Simulation summary

A15 Cr3Pt (Pm-3n); r2SCAN meta-GGA; density of states within about 0.2 eV of the Fermi energy 1.441 states/eV per atom
orthorhombic Na3Ba2CaP2Sb (Amm2); PET-MAD-S 1.6 (machine-learned potential); enthalpy of formation -1.0 eV/atom